First-principles data

Crystal & Space group & Theory & Bulk modulus K [GPa] \\
\hline
Au$_2$Sr$_2$GeSi & P4mm & PET-OMat-S (machine-learned potential) & 43 \\
ordered Ba$_2$Sb$_{0.5}$P$_{0.5}$ & Cmcm & PET-MAD-S 1.6 (machine-learned potential) & 29 \\
TiV4W & F-43m & PET-OMat-S (machine-learned potential) & 180 \\
Mg3PdGa2Al3 & P-62m & SevenNet-0 (machine-learned potential) & 68 \\
Zr$_3$La & Pmm2 & MACE-MPA-0 (machine-learned potential) & 63 \\
ordered Mg$_{0.4}$Zn$_{0.6}$O & Imm2 & MACE-MPA-0 (machine-learned potential) & 125 \\
Pt$_4$Ti$_4$GeSi$_3$ & I$\bar{4}$2m & PET-OMAD-S (machine-learned potential) & 170 \\
Al$_3$Zn$_2$Sc & P6/mmm & PBEsol & 83 \\
Pb$_2$K$_2$S$_3$ & C2/m & PBEsol & 18 \\
Al$_2$STe$_2$ & Imm2 & r2SCAN & 26 \\
AgAuCl$_6$ & R$\bar{3}$ & PBEsol & 18 \\
Mn3Pd2PtNi6 & C2/m & PBEsol & 200 \\